Computed values

* clean Si(001)-2x1, reaction AsH3(g) → AsH2* + H* (dissociative adsorption) at the two atoms of one dimer (bare Ge and bare Ge), 2.36 nm² slab cell: transition-state theory on rev-vdW-DF2//r2SCAN+rVV10 (remark: r2SCAN+rVV10 missed its lab check on barriers) log10 of the reaction rate per free site in s⁻¹ from the gas at 1 Torr and 400 °C 2.0, log10 of the reaction rate per free site in s⁻¹ from the gas at 1 Torr and 600 °C 2.1, log10 of the reaction rate per free site in s⁻¹ from the gas at 1 Torr and 800 °C 2.3, log10 of the reaction rate per free site in s⁻¹ from the gas at 1 Torr and 1000 °C 2.4
* gas-phase dissociative attachment (e + GaH₂(OH₂) → H + GaH(OH₂)⁻, anion made up of weakly associated fragments): r2SCAN-D4//ωB97X-D3(BJ) (remark: not checked against measurements) thermodynamic threshold (T = 0 K) 1.52 eV
* Zn at the Σ11 (113)[11̄0] STGB in fcc Rh, dopant on Rh site, 1.19 dopant atoms/nm²: r2SCAN + Landauer transport (remark: this method missed its lab check on pure metals' clean boundaries; may not be converged) segregation-induced change in GB specific resistance 0.047 fΩ m², ASR (area-specific resistance) 0.241 fΩ m², average electron reflection coefficient 36.3 %, Landauer G/A 1.505 ×10¹⁵ S/m²
* gaseous Nb(OH)2, name: dihydroxoniobium: r2SCAN-D4//ωB97X-D3(BJ) (remark: the doublet is spin-contaminated, so the true gap may differ much) relative electronic energy of the doublet state (quartet = 0) 0.47 eV
* the gas-phase ion-pair formation e⁻ + Ta(NtBu)(NEtMe)3 → Ta(NtBu)(NEtMe)2⁻ + NEtMe⁺ (rearranged) + e⁻: PBE0-D3(BJ)//ωB97X-D3(BJ) (remark: not checked against measurements) thermodynamic threshold (T = 0 K) 8.72 eV
* 3-layer stack of GaSe in AbbA BaaB AbbA stacking, stacking listed bottom to top, anions in uppercase: LDA (remark: not checked against measurements; the LDA lacks long-range dispersion) binding energy per interface between layers 8.81 meV/Å²
* low-density amorphous InGaZnO₄ (5.24 g/cm³), O atom (bonded to 2 In and 2 Zn; 3.32 Å from the defect) at interstitial H (charge -1; as a hydroxyl; nearest metals Zn at 2.5 Å, In at 2.7 Å, In at 2.7 Å, Zn at 3.1 Å and In at 3.3 Å): LAK on r2SCAN geometries (remark: such values missed their lab check; a learned potential made the glass; it may ionize in a larger cell; metals trap two of the electrons, and in HSE06 such forms are almost never as stable as charge +1; includes a lasting rearrangement of the glass) ¹⁷O C_Q 3.73 MHz
* clean Cu(111) surface, (cyclopentadienyl)tris(dimethylamido)hafnium adsorbed on a full inhibitor layer of butylphosphonic acid (bound by BuPO3H2 → PC4H10O3* + ½ H2; 5.4 per nm²), cell footprint 1.48 nm², gas pressure set to 10 Pa: transition-state theory on rev-vdW-DF2//r2SCAN+rVV10 (remark: not checked against measurements; with estimated vibrations) log10(equilibrium coverage) of the molecularly adsorbed species at 250 °C, as a fraction of sites and with reactions neglected -11.4
* bare (0001) surface of α-Al₂O₃, ordered monolayer of the carboxylic acid C19H38O2 (R-COOH → RCOO* + H*, R = octadecyl, H* on a surface anion), molecules packed at 3.41 per nm², 2 to a cell: rev-vdW-DF2 (remark: this kind of calculation missed its lab check; such changes were mostly too negative) ΔΦ (vacuum level shift, no band bending) -0.76 eV
* cleavage of hydrogen from surface-bound CH₂CHCHCH, with CHCHCHCH and H both staying adsorbed, on C54-TiSi₂(111) terminated by silicon: RPBE//rev-vdW-DF2 (remark: not checked against measurements; the surface itself rearranges) reaction energy for separately adsorbed reactants and products 0.25 eV
* a Si dangling bond (backed by three O) near the interface of SiO2 on the polar faces of 4H-SiC, 4.6 Å into the amorphous SiO2 from interface 1, the Si face, (0001), of 4H-SiC against SiO2: HSE06 (remark: one site in one model) total spin magnetization in charge state 0 1 Bohr magnetons, Si–O bond length, the shortest bond of the Si atom, in charge state 0 1.617 Å, intrinsic atomic orbital (IAO) partial charge of Si in charge state 0 1.38 e, maximum on-site spin moment from Hirshfeld partitioning, on Si, charge state 0 0.69 Bohr magnetons
* reaction of adsorbed ScCp2Cl with adsorbed AlH₂ to give adsorbed ScCp2 and adsorbed AlH₂Cl on the Al/Sc-terminated (111) surface of Al₃Sc: harmonic transition-state theory on r2SCAN+rVV10//rev-vdW-DF2 (remark: the same calculation in rev-vdW-DF2 missed its lab check on barriers) log10 of the forward rate constant in site⁻¹ s⁻¹ at 200 °C and unit coverages 6.0, log10 of the forward rate constant in site⁻¹ s⁻¹ at 300 °C and unit coverages 7.1, log10 of the forward rate constant in site⁻¹ s⁻¹ at 400 °C and unit coverages 7.9, log10 of the reverse rate constant in s⁻¹ at 300 °C, per site at unit coverages 9.7
* surface reaction Al(CH₃)₂ClF(ads) + TiF₃(ads) → Ti(CH₃)F₃(ads) + Al(CH₃)ClF(ads) on Al-terminated Al₃Ti(110): RPBE//rev-vdW-DF2 (remark: a lower minimum lies just before the saddle) ΔE‡ from the separately adsorbed reactants 1.39 eV
* single gas-phase pair of neutral Ga and Kr atoms, lowest electronic state identified: scalar-relativistic r2SCAN HOMO eigenvalue at an interatomic distance of 3.25 Å -3.09 eV
* Pca2₁ HfO₂ with 6.25% Si on the cation sites, film orientation (111), biaxial strain -2%, alloy model: one Hf₃₀Si₂O₆₄ SQS, domain state: single, tensor axes: 1 = long axis, 3 = P direction from the fluorite reference: r2SCAN (remark: not checked against measurements) out-of-plane d33,f of a substrate-clamped film -11.09 pm/V
* gaseous IrOF4, name: tetrafluorooxoiridium: ωB97M-V//ωB97X-D3(BJ) (remark: not checked against measurements; spin-contaminated) VEA 3.98 eV
* one Na atom on free-standing monolayer 1H-MoTe2 with one Mo vacancy, where it lands: r2SCAN+rVV10 net Bader charge of Na 0.88 e, site-projected moment of Na (Hirshfeld scheme) 0.02 Bohr magnetons, net spin moment 5 Bohr magnetons, distance of closest approach between Na and Te atoms 3.06 Å
* hydroxylated m-HfO₂(1̄11) (2.3 terminal OH nm⁻², 2.3 bridging OH nm⁻²), reaction O-Hf(NMe2)3* + H2O → O-Hf(NMe2)2(OH)* + HNMe2 (co-reactant's ligand exchange; following O-H* + Hf(NMe2)4 → O-Hf(NMe2)3* + HNMe2; the grafted Hf is bonded to two O of the surface), 1.31 nm² slab cell: ωB97M-V//r2SCAN+rVV10 (remark: r2SCAN+rVV10 missed its lab check on barriers; the barrier may be largely the molecule's release from another site) activation energy with respect to the adsorbed reactant 1.54 eV, ΔE‡ measured from the infinitely separated reactants 0.19 eV, activation energy of the reverse reaction starting from the adsorbed products 1.13 eV
* an isolated pair of neutral C and Al atoms, lowest electronic state found, classical scattering by the repulsive part of the potential, by centre-of-mass energy: scalar-relativistic PBE0 (remark: not checked against measurements) MTCS at 100 eV 1.75 Å², MTCS at 300 eV 0.866 Å², MTCS at 1000 eV 0.358 Å², MTCS at 3000 eV 0.126 Å²
* Si–N bond cleavage in the silicon nitride cluster model SiF₃-N(SiH₃)₂ by HF with H₃PO₄ in aqueous solution, 1 M pre-complexed etchant, +3 explicit H2O, associative route, alternative to the lowest route found: LC-ωPBE-D3(BJ)/SMD//B3LYP-D4 (remark: this method missed its lab check; ωB97M-V's Si-N barriers are far below those from measured etch rates) ΔG‡ at 25 °C (maximum rise in G from the reactants or any prior minimum) 51.4 kJ mol⁻¹
* W (space group Im3̄m), under [221] uniaxial tensile stress: RPBE σ_true at 27.5% tensile strain 39.3 GPa, σ_true at 28.7% tensile strain 38.7 GPa, σ_true at 30% tensile strain 37.6 GPa
* an isolated pair of neutral Li and Ta atoms, lowest electronic state found, relative to the separate atoms: scalar-relativistic r2SCAN (remark: not checked against measurements; lacks spin-orbit coupling, which matters here) interatomic potential at 1.3 Å 8.292 eV, interatomic potential at 1.4 Å 5.725 eV, interatomic potential at 1.5 Å 4.104 eV, interatomic potential at 1.6 Å 2.923 eV, interatomic potential at 1.8 Å 0.944 eV, interatomic potential at 2 Å -0.178 eV
* alpha-Ta₅Si₃: RPBE//rev-vdW-DF2 enthalpy of formation at 298 K (harmonic approximation) -0.602 eV per atom
* In₂O₃ in the amorphous phase, In atom (bonded to 4 O and 1 H; to 5 O without the defect; 1.92 Å from the defect) at an O vacancy holding two H (charge 0; as two H on metals; the missing O was bonded to 4 In; nearest metals In at 2.1 Å, In at 2.4 Å, In at 2.7 Å, In at 2.8 Å and In at 3.5 Å): r2SCAN (remark: not checked against measurements; a learned potential made the glass; includes a lasting rearrangement of the glass; with the core hole its sign may differ) initial-state In 1s core-level binding energy shift relative to the In average in the defect-free film 0.54 eV, In 1s BE shift (initial state only, same atom, defective minus pristine) 0.26 eV